We ran r²SCAN on HfZrTiNb (space group P4mm, tetragonal) and found that its real part ε<sub>1</sub> of the complex permittivity for 633 nm light is -4.5 and its ε<sub>2</sub> at 633 nm is 25.

We ran r²SCAN on Y<sub>5</sub>RuIn<sub>4</sub> (space group P4/mmm, tetragonal) and found that its Y–Ru nearest-neighbor distance is 2.96 Å and its Y–In nearest-neighbor distance is 3.25 Å.

When Cu<sub>4</sub>Ag<sub>3</sub>Au<sub>2</sub> (space group C2/m, monoclinic) is calculated with r²SCAN, the average interband contribution to Im(ε) in the 800–2500 nm range is 18.

When PbTe (halite, Fm-3m) is measured, the electron mass is 0.21 m_e (density-of-states). When PbTe (space group I4/mmm, tetragonal) is calculated with r2SCAN+rVV10, the m<sub>n</sub>* parallel to the (001) plane is 3.1 m0 and the electron mass parallel to the c-axis is 0.099 m0.

When Ba<sub>3</sub>Ag<sub>2</sub>Te<sub>4</sub> (space group C2/m, monoclinic) is calculated with r2SCAN+rVV10, the avg. Bader vol. (Ag) is 23.1 Å3, the avg. Bader vol. (Ba) is 28.7 Å3 and the avg. Bader vol. (Te) is 44.4 Å3.

We ran r2SCAN+rVV10 on Cs2Ac2US6 (space group C2/m) and found that its U local moment is 1.90 Bohr magnetons.

We ran r²SCAN on NiRu4Ir (space group Amm2) and found that its principal EFG component V<sub>zz</sub> at the Ni site is -2.04 ×10²¹ V/m², its EFG asymmetry (Ni) is 0.00, its magnitude of the Ni quadrupole coupling constant is 8.01 MHz and its highest Ni NQR frequency is 4.00 MHz.

When C2H6N4S (space group C2/c) is calculated with r2SCAN+rVV10, the number of 2p electrons per carbon atom in filled states is 2.0, the VBM-referenced center of mass of the occupied C 2p partial DOS is -6.49 eV, the number of 1s electrons per hydrogen atom in filled states is 0.5, the VBM-referenced center of mass of the occupied H 1s partial DOS is -7.96 eV, the number of 2p electrons per nitrogen atom in filled states is 4.0 and the VBM-referenced center of mass of the occupied N 2p partial DOS is -5.25 eV.

We ran r²SCAN on EuTiO<sub>3</sub>Cl (space group C2/m, monoclinic) and found that its density-of-states mass of conduction electrons is 5.4 m0, its effective density of states in the conduction band at 300 K is 3.2e+20 cm^-3, its energy distance to the next-lowest conduction band with the same spin orientation is 0.00 eV, its energy separation to the opposite-spin conduction band minimum is 2.90 eV, its effective mass (holes) is 5.4 m0 and its hole DOS effective mass is 6.8 m0.

When VPtSi (space group Pnma) is calculated with r²SCAN, the mean atomic volume is 14.4 A^3/atom.

When Ra<sub>2</sub>NpS<sub>4</sub> (space group Pbam, orthorhombic) is calculated with r2SCAN+rVV10 shifted to the HSE06 gap, the refractive index n<sub>a</sub> at 589 nm is 2.30, the RI at 589 nm (along b) is 2.32 and the n<sub>c</sub>(589 nm) is 2.44.

When SrCa<sub>3</sub>Mn<sub>2</sub>O<sub>8</sub> (space group P4mm, tetragonal) is calculated with r2SCAN+U, the Pugh's ductility index (B/G) is 1.62, the longitudinal speed of sound is 7.89 km s⁻¹, the shear sound velocity is 4.59 km s⁻¹, the average speed of sound is 5.09 km s⁻¹, the Debye temperature θ<sub>D</sub> is 665 K and the minimal lattice thermal conductivity (k<sub>min</sub>) is 1.8 W/mK.